First-principles data

crystal  symmetry  case  theory  remark  result
ZrPtS4  P2/m  -4.5% uniaxial strain along [010], other dimensions held  PBEsol  doubtful  harmonic mean of the directional hole effective masses 0.507 m_0
orthorhombic Co-Ni-Ti compound Co3NiTi2  Amm2, #38  -  PBE  doubtful: it includes the strain energy of another functional's geometry  formation energy per atom -0.25 eV per atom